GaBaSbF(100) slab (space group #129), 9.6 Å film | TM (remark: doubtful: it includes the strain energy of another functional's geometry) | E_surf: 0.46 J m-2
theta-aluminum oxide(100) slab, 17.2 Å film | PBEsol | E_surf: 0.76 J m-2; vs experiment: Al2O3 (phase not stated): mean surface energy 0.905 J/m² (polycrystal)